Computed values

| Formula | Symmetry | Functional | Remark | Result |
|---|---|---|---|---|
| Sn2Bi2STe4 | R3m | r²SCAN | - | harmonic mean of the directional hole effective masses 0.299 mₑ |
| Na2InGaTe4 | I-42m | r²SCAN | - | harmonic mean of the directional hole effective masses 0.958 mₑ |
| SrVAsO₆ | P312, No. 149 | TASK | doubtful | harmonic mean of the directional hole effective masses 7.577 mₑ |
| La₂Hf₂O₅Se₂ | I4/mmm, No. 139 | DFT-LDA | - | harmonic mean of the directional hole effective masses 0.516 mₑ |
| InAl₃P₂Sb₂ | R3m, No. 160 | GGA-PBEsol | - | harmonic mean of the directional hole effective masses 0.208 mₑ; GH 32.09 GPa; E_Hill 82.15 GPa; C11 110.4 GPa; C12 39.87 GPa |
| Fr₃Cs₃H₂Cl₄ | C2/m, No. 12 | r²SCAN | doubtful | harmonic mean of the directional hole effective masses 8.745 mₑ |
| In4GaAl3Sb8 | P-4m2 | r²SCAN | - | harmonic mean of the directional hole effective masses 0.103 mₑ |
| Li₃LuSc₂Te₆ | P3̄1m, No. 162 | rMS-RPBEl | - | harmonic mean of the directional hole effective masses 0.299 mₑ; alloy formation enthalpy from the P3̄m1 parent compounds LiLuTe₂ and LiScTe₂ 1.985 meV/atom |
| Cd₆HfO₈ | Fm3̄m, No. 225 | r2SCAN+D3(BJ) | - | harmonic mean of the directional hole effective masses 0.850 mₑ |
| LuCuSnS₃ | P2₁/m, No. 11 | mTASK | - | harmonic mean of the directional hole effective masses 0.601 mₑ |
| Ga₂Al₃P₄As | Imm2, No. 44 | r²SCAN | - | harmonic mean of the directional hole effective masses 0.290 mₑ |
| SrFe₂S₄ | I4/m, No. 87 | GGA-PBEsol | doubtful | harmonic mean of the directional hole effective masses 1.212 mₑ |
| CdPb₃SSeTe₂ | Cm, No. 8 | DFT-LDA | - | harmonic mean of the directional hole effective masses 0.077 mₑ; GH 21.39 GPa; E_Hill 53.54 GPa; νH 0.252; polycrystalline longitudinal sound velocity 2.862 km/s |
| Zn₂Mg₂SeTe₃ | R3m, No. 160 | GGA-PBEsol | - | harmonic mean of the directional hole effective masses 0.264 mₑ; GH 16.93 GPa; E_Hill 45.12 GPa; C11 73.57 GPa; C12 32.82 GPa |
| ScPdP | F4̄3m, No. 216 | vdW-DF-cx | - | harmonic mean of the directional hole effective masses 0.234 mₑ; GH 41.90 GPa; E_Hill 113.4 GPa; C11 160.4 GPa; C12 113.2 GPa |
| yttrium indium oxide (YInO₃) | Pna2₁, No. 33 | GGA-PBEsol | - | harmonic mean of the directional hole effective masses 1.520 mₑ; GH 57.33 GPa; E_Hill 152.5 GPa; νH 0.330; polycrystalline longitudinal sound velocity 5.912 km/s |